Simulation summary

Calculations on the (1 1 1) tau-Co23B6 surface with PET-MAD, on structures that it relaxed and DFT didn't (remark: on (111), with the saddle 0.78 eV below the gas) yield an energy barrier for dissociating gaseous N2 on the surface from a machine learning force field (MLFF), with structures optimised by the same model of 0.00 eV. Calculations on Hg3Cd8CrTe12 (P1) with r²SCANh yield an average volume per atom of 34.7 Å³ per atom. Calculations on the cerium cobalt antimonide Ce2CoSb4 (P-4m2, tetragonal) with r²SCAN+rVV10 yield an average volume per atom of 26.2 Å³ per atom. With r²SCAN+rVV10, we obtain for Co2VTe2 (Pnma) an interlayer slip barrier per unit area of 1.59 meV/Å² and an energy barrier for interlayer sliding at the more resistant gap if two exist of 1.59 meV/Å².